DFT results

PBEsol gives a 2D sheet of GeBiInTe4 (uniaxial Δa/a0 = +2.4% at fixed transverse dimensions, with a the shortest lattice vector) (remark: doubtful) a workfunction of 5.3 eV.